[LC-ωPBE-D3(BJ)/SMD//B3LYP-D4] oxidation of the Ge-H bond in the SiGe cluster model GeH(SiH₃)(OH)-H by aqueous peracetic acid, oxidation in a single elementary step, 1 molar etchant, 3 more waters included explicitly (remark: this method missed its lab check): Gibbs free energy of the reactant complex relative to the separated reactants at 25 °C = 21.4 kJ/mol, G(TS) − G(separated reactants) at 25 °C for forming Ge-O and H-O while breaking Ge-H and O-O = 144.2 kJ/mol, ΔG of the product complex vs. separated reactants (25 °C) = -365.5 kJ/mol
[ωB97M-V/SMD//B3LYP-D4] splitting of the Ge–H bond in Ge(GeH₃)₂(OH)–H (a cluster mimicking Ge) on reaction with HF under aqueous conditions, direct mechanism with no adduct intermediate, 3 additional explicit waters, etchant concentration 1 mol/L (remark: this method missed its lab check): Gibbs free energy of the reactant complex relative to the separated reactants at 25 °C = 19.0 kJ/mol, relative Gibbs free energy of the TS for Ge–F formation, Ge–H cleavage and H transfer at 25 °C (separated reactants = 0) = 125.9 kJ/mol, ΔG of the product complex vs. separated reactants (25 °C) = -10.8 kJ/mol
[ωB97M-V/SMD//B3LYP-D4] aqueous-phase F⁻ attack that cleaves the Si–N bond of the SiN_x model cluster Si(OH)₃-NHSiF₃, explicit solvation by 3 further H2O, 1 mol dm⁻³ etchant, by an associative mechanism (remark: this method missed its lab check): Gibbs free energy of the reactant complex relative to the separated reactants at 25 °C = 8.6 kJ/mol, G_rel of the 1st TS (forming Si–F bond, 25 °C, zero at separated reactants) = 64.3 kJ/mol, ΔG of the adduct intermediate with respect to the separate reactants at 25 °C = 8.6 kJ/mol, Gibbs energy of the Si–N cleavage transition state (TS2) at 25 °C measured from the reactants at infinite separation = 67.9 kJ/mol, ΔG of the product complex vs. separated reactants (25 °C) = 4.8 kJ/mol
[PBE0-D3(BJ)/SMD//B3LYP-D4] breaking of the Si-N bond by H₂F₃⁻(aq) in SiN_x modeled as the cluster Si(NH₂)₂(OH)-NHSiH₃, explicit solvation by 3 further H2O, 1 mol dm⁻³ etchant, by an associative mechanism (remark: this method missed its lab check): Gibbs free energy of the reactant complex relative to the separated reactants at 25 °C = -7.8 kJ/mol, G_rel of the 1st TS (forming Si–F bond, 25 °C, zero at separated reactants) = 15.8 kJ/mol, Gibbs free energy of the first intermediate (adduct) relative to the separated reactants at 25 °C = -41.3 kJ/mol, relative Gibbs energy of TS2 (2 H transfers, 25 °C, separated reactants = 0) = -25.5 kJ/mol, Gibbs free energy of the second intermediate (adduct) relative to the separated reactants at 25 °C = -46.4 kJ/mol, relative Gibbs energy of the third transition state (Si-F bond formation, 25 °C, separated reactants = 0) = -4.6 kJ/mol
[r2SCAN-D4/SMD//B3LYP-D4] the aqueous cleavage of the Si-O bond of Si(OH)3-OGa(OH)2(H2O) (a cluster model of a silicate of Ga) by H3PO4, 3 further explicit waters, etchant at 1 mol/L, associative path (remark: this method missed its lab check; includes the metal's uptake of water; the metal may hold too few waters; forms with a further bridge, which can be much lower, were left out): Gibbs free energy of the reactant complex relative to the separated reactants at 25 °C = -31.3 kJ/mol, first transition-state Gibbs energy referenced to infinitely separated reactants (silicon–oxygen bond formation and 2 hydrogen transfers, 25 °C) = 23.6 kJ/mol, ΔG of the adduct intermediate with respect to the separate reactants at 25 °C = 19.3 kJ/mol, ΔG of the product complex vs. separated reactants (25 °C) = -18.3 kJ/mol
[r2SCAN-D4/SMD//B3LYP-D4] the aqueous oxidation of the Ge-H bond of Ge(SiH3)3-H (a cluster model of SiGe) by peracetic acid, 3 further explicit waters, etchant at 1 mol/L, one-step oxidation (remark: this method missed its lab check): Gibbs free energy of the reactant complex relative to the separated reactants at 25 °C = 26.6 kJ/mol, G(TS) − G(separated reactants) at 25 °C for forming Ge-O and H-O while breaking Ge-H and O-O = 65.3 kJ/mol, ΔG of the product complex vs. separated reactants (25 °C) = -324.3 kJ/mol
[r2SCAN-D4/SMD//B3LYP-D4] the aqueous cleavage of the B-O bond of B(OH)2-OPO(OH)2 (a cluster model of borophosphosilicate glass) by OH⁻, 3 further explicit waters, etchant at 1 mol/L, associative path (remark: this method missed its lab check): Gibbs free energy of the reactant complex relative to the separated reactants at 25 °C = -90.3 kJ/mol, G_rel of the 1st TS (forming B–O bond, 25 °C, zero at separated reactants) = -62.3 kJ/mol, Gibbs free energy of the first intermediate (adduct) relative to the separated reactants at 25 °C = -74.3 kJ/mol, Gibbs free energy of the second intermediate (adduct) relative to the separated reactants at 25 °C = -78.0 kJ/mol, Gibbs free energy of TS3 (B-O bond cleavage) relative to the separated reactants at 25 °C = -63.0 kJ/mol, ΔG of the product complex vs. separated reactants (25 °C) = -103.8 kJ/mol
[DLPNO-CCSD(T)/CBS//B3LYP-D4 plus ωB97M-V/SMD solvation] aqueous oxidation of the Si-Si bond of SiH3-SiH3 (a cluster model of silicon) by H2SO5, 3 more explicit waters, c(etchant) = 1 mol/L, etchant preassembled, oxidation in one step (remark: this method missed its lab check): Gibbs free energy of the reactant complex relative to the separated reactants at 25 °C = 29.9 kJ/mol, Gibbs energy of the transition state relative to the separated reactants (2 Si-O bonds form, Si-Si breaks, O-O breaks and 2 H transfers, 25 °C) = 123.7 kJ/mol, ΔG of the product complex vs. separated reactants (25 °C) = -486.7 kJ/mol
[r2SCAN-D4/SMD//B3LYP-D4] the aqueous cleavage of the Ti-N bond of Ti(OH)3-NHTi(OH)3 (a cluster model of the oxidised surface of a nitride of Ti) by HF2⁻ with NH4⁺, 3 further explicit waters, etchant at 1 mol/L, its parts already together, a path on which the metal first binds the new group (remark: this method missed its lab check; includes the metal's uptake of water; the metal may hold too few waters; forms with a further bridge, which can be much lower, were left out): Gibbs free energy of the reactant complex relative to the separated reactants at 25 °C = -15.0 kJ/mol, relative Gibbs energy of TS1 (Ti-F bond forming and H transfer, 25 °C, separated reactants taken as zero) = 5.5 kJ/mol, free energy of intermediate 1 (bond not yet cleaved, new ligand other than water bound to the metal) at 25 °C with respect to the separated reactants = -67.3 kJ/mol, relative free energy of TS2 at 25 °C (Ti-F bond formation, separated reactants taken as zero) = -44.0 kJ/mol, Gibbs free energy change at 25 °C from the separated reactants to the second intermediate, with the bond intact and a new non-water ligand on the metal center = -84.6 kJ/mol, Gibbs free energy of TS3 (Ti-N bond cleavage) relative to the separated reactants at 25 °C = -63.7 kJ/mol
[ωB97M-V/SMD//B3LYP-D4] aqueous acid attack by H₃O⁺ on cluster-modeled GaAs (Ga(OH)₂(H₂O)-AsH₂) with hydrolytic Ga-As bond rupture, reactants plus 6 explicit H2O, etchant conc. 1 M, hydrolysis route (remark: this method missed its lab check; includes the metal's uptake of water; the metal may hold too few waters): Gibbs free energy of the reactant complex relative to the separated reactants at 25 °C = -28.6 kJ/mol, Gibbs energy of the first transition state relative to the separated reactants (3 H transfers, 25 °C) = 52.5 kJ/mol, free energy ΔG of the uncleaved intermediate (no group other than water added to the metal) measured from the separate reactants at 25 °C = -3.8 kJ/mol, ΔG of the product complex vs. separated reactants (25 °C) = -16.8 kJ/mol
[ωB97M-V/C-PCM//B3LYP-D4] Ga-N bond breaking by H2O in the water-solvated Ga(OH)₂(H₂O)-NH₂ cluster model of GaN, hydrolytic cleavage in neat water with 3 additional explicit waters (remark: this method missed its lab check; includes the metal's uptake of water; the metal may hold too few waters): Gibbs free energy of the reactant complex relative to the separated reactants at 25 °C = 7.2 kJ/mol, activation free energy ΔG‡ for breaking the Ga-N bond at 25 °C (referenced to infinitely separated reactants) = 39.5 kJ/mol, ΔG of the product complex vs. separated reactants (25 °C) = 3.7 kJ/mol
[PBE0-D3(BJ)/SMD//B3LYP-D4] the aqueous cleavage of the Si-N bond of Si(OH)3-NHSiH3 (a cluster model of silicon nitride) by F⁻ with NH4⁺, 3 further explicit waters, etchant at 1 mol/L, its parts already together, associative path (remark: this method missed its lab check): Gibbs free energy of the reactant complex relative to the separated reactants at 25 °C = 3.7 kJ/mol, G_rel of the 1st TS (forming Si–F bond, 25 °C, zero at separated reactants) = 43.0 kJ/mol, Gibbs free energy of the first intermediate (adduct) relative to the separated reactants at 25 °C = 27.6 kJ/mol, ΔG(separated reactants → TS2) at 25 °C (H transfer) = 36.6 kJ/mol, Gibbs free energy of the second intermediate (adduct) relative to the separated reactants at 25 °C = 20.0 kJ/mol, ΔG of the product complex vs. separated reactants (25 °C) = -9.6 kJ/mol
[r2SCAN-D4/SMD//B3LYP-D4] aqueous cleavage of the Si-N bond of Si(OPO(OH)2)(OH)2-NHSiH3 (a cluster model of nitride in phosphoric acid) by HF with H3O⁺, associative mechanism, 3 additional explicit waters, preformed etchant complex at 1 mol/L (remark: this method missed its lab check): Gibbs free energy of the reactant complex relative to the separated reactants at 25 °C = -5.9 kJ/mol, relative Gibbs energy of TS1 (Si-F bond forming and H transfer, 25 °C, separated reactants taken as zero) = 0.0 kJ/mol, ΔG of the adduct intermediate with respect to the separate reactants at 25 °C = -46.7 kJ/mol, Gibbs energy of the Si–N cleavage transition state (TS2) at 25 °C measured from the reactants at infinite separation = -31.7 kJ/mol, ΔG of the product complex vs. separated reactants (25 °C) = -92.8 kJ/mol
[ωB97M-V/C-PCM//B3LYP-D4] the aqueous cleavage of the Si-N bond of Si(NH2)2F-NHSiH3 (a cluster model of silicon nitride) by acid hydrolysis with H3O⁺, 4 further explicit waters, etchant at 1 mol/L, associative path (remark: this method missed its lab check): Gibbs free energy of the reactant complex relative to the separated reactants at 25 °C = -10.7 kJ/mol, G_rel of the 1st TS (forming Si–O bond, 25 °C, zero at separated reactants) = 13.1 kJ/mol, Gibbs free energy of the first intermediate (adduct) relative to the separated reactants at 25 °C = -17.4 kJ/mol, ΔG(separated reactants → H-transfer TS3) at 25 °C = -20.0 kJ/mol, ΔG(separated reactants → adduct IM3) at 25 °C = -50.5 kJ/mol, Gibbs free energy change at 25 °C on going from the separated reactants to transition state 4 (breaking of the Si-N bond) = -23.5 kJ/mol
[PBE0-D3(BJ)/SMD//B3LYP-D4] Ge–Si bond scission in aqueous Ge(SiH₃)(OH)₂-SiH₃, a molecular model of SiGe, by H2O with the aid of NH₃, explicit solvation by 3 further H2O, 1 mol dm⁻³ etchant, by an associative mechanism (remark: this method missed its lab check): Gibbs free energy of the reactant complex relative to the separated reactants at 25 °C = 9.7 kJ/mol, Gibbs free energy of the first intermediate (adduct) relative to the separated reactants at 25 °C = 47.7 kJ/mol, ΔG(IM2) relative to isolated reactants (bond cleaved, new group on central atom, T = 25 °C) = 101.3 kJ/mol, ΔG(separated reactants → H-transfer TS3) at 25 °C = 103.3 kJ/mol, ΔG of the product complex vs. separated reactants (25 °C) = 0.3 kJ/mol